Calculated properties

| Compound | Symmetry | Method | Threshold energy for direct absorption of 1 per micrometer [eV] | Calculated optical absorption onset relative to E_g [eV] | Threshold energy for direct absorption of 10 per micrometer [eV] | Direct absorption coefficient at 589 nm [per μm] | Limiting efficiency of a 0.5-micrometre-thick solar cell based on the direct absorption spectrum [%] |
|---|---|---|---|---|---|---|---|
| rhombohedral Cs2Ag2MnBr6 (cesium silver manganese bromide) | R-3m | r²SCAN+U+rVV10 shifted to the HSE06 gap | 3.20 | 0.40 | 3.88 | 0.00 | 2.7 |